DFT results

Cs2SnPbCl3Br3 (Pm); SCAN (remark: doubtful: it includes the strain energy of another functional's geometry); ΔE_mix vs. Amm2 Cs2Pb2Cl3Br3 and Amm2 Cs2Sn2Cl3Br3 3.228 meV atom⁻¹